First-principles data

* alpha-nickel molybdate (space group C2/m), substitutional As impurity at the Ni site (site 2 of 2), 1 of 4 replaced: DFT-HSE06 computed widest gap near the Fermi level 1.635 eV, computed gap between filled and empty levels 0.000 eV, net spin moment of the cell 5 μB, largest spin moment on one atom 1.726 μB; vs experiment: undoped NiMoO4 (C2/m): optical gap = 2.81 eV (powder, UV-Vis diffuse reflectance)